First-principles data

[HSE06] BaZn3P3 (Pm-3n): electronic DOS in a window of about ±0.4 eV centered on the Fermi energy = 0.148 states/eV per atom
[HSE06] In4Ga4N7As (Pm): electronic DOS in a window of about ±0.4 eV centered on the Fermi energy = 0.045 states/eV per atom
[AM05] Sr2PdNi3Sn4 (P-4m2), neutral vacant Sr site, 30-atom cell: electronic DOS in a window of about ±0.4 eV centered on the Fermi energy = 0.644 states/eV per atom
[PBEsol] YB4 (P4/mbm), Ga substituting for B (site 1 of 3), 1 in 32: electronic DOS in a window of about ±0.4 eV centered on the Fermi energy = 0.126 states/eV per atom
[LDA] Rh5Te8 (P-3m1), substitutional Se impurity at the Te site (3-fold site), 1 in 16: electronic DOS in a window of about ±0.4 eV centered on the Fermi energy = 0.579 states/eV per atom
[r2SCAN] PtNiCuAl (Pmmm), substitutional Fe impurity at the Ni site, 1 in 8: electronic DOS in a window of about ±0.4 eV centered on the Fermi energy = 0.347 states/eV per atom, spin polarization near EF = -18.82 %, cell spin magnetic moment = 2.709 μB, largest local spin magnetic moment μ_spin = 2.885 μB
[r2SCAN] Ti2MnSe4S2 (C2/m): electronic DOS in a window of about ±0.4 eV centered on the Fermi energy = 0.242 states/eV per atom, spin polarization near EF = 30.37 %, largest local spin magnetic moment μ_spin = 3.179 μB
[HSEsol] ordered NbAs0.125P0.875 (Amm2), neutral vacant Nb site (site 4 of 6), 32-atom cell: electronic DOS in a window of about ±0.4 eV centered on the Fermi energy = 0.319 states/eV per atom
[rev-vdW-DF2] NbMo3S2Se6 (P-6m2), I substituting for Se (site 3 of 3), 1 in 18: electronic DOS in a window of about ±0.4 eV centered on the Fermi energy = 0.356 states/eV per atom
[PBEsol] Sr2IrPt3Ga4 (P-4m2) (remark: doubtful: it relaxed to a cell whose proportions differ from the given one's by over 8%): electronic DOS in a window of about ±0.4 eV centered on the Fermi energy = 0.424 states/eV per atom
[rVV10] Hf2VS4Se2 (P-3m1), neutral vacant vanadium site, 36-atom cell: electronic DOS in a window of about ±0.4 eV centered on the Fermi energy = 0.324 states/eV per atom, spin polarization near EF = 17.80 %, cell spin magnetic moment = 1.109 μB, largest local spin magnetic moment μ_spin = 0.463 μB
[HSE06] MnRuFeAl (R3m): electronic DOS in a window of about ±0.4 eV centered on the Fermi energy = 0.412 states/eV per atom, spin polarization near EF = -19.71 %, largest local spin magnetic moment μ_spin = 3.881 μB
[r²SCAN+D3(BJ)] MoRu4Al3 (P4/mmm): electronic DOS in a window of about ±0.4 eV centered on the Fermi energy = 0.383 states/eV per atom
[HSE06] Mo6PtGa (Pm-3), neutral vacant Pt site, 32-atom cell: electronic DOS in a window of about ±0.4 eV centered on the Fermi energy = 0.559 states/eV per atom
[PBEsol] Fe3Ni2Pd3 (Cmmm): electronic DOS in a window of about ±0.4 eV centered on the Fermi energy = 0.842 states/eV per atom, spin polarization near EF = -55.93 %, largest local spin magnetic moment μ_spin = 2.932 μB, magneto-crystalline anisotropy energy per atom (positive values indicate an easy axis) = 0.003 meV atom⁻¹, K_MCA (> 0 for an easy axis) = 0.040 MJ/m³, M_orb for the most magnetic atomic species = 0.056 μB
[OFR2] IrRh2Al4 (Cmmm): electronic DOS in a window of about ±0.4 eV centered on the Fermi energy = 0.363 states/eV per atom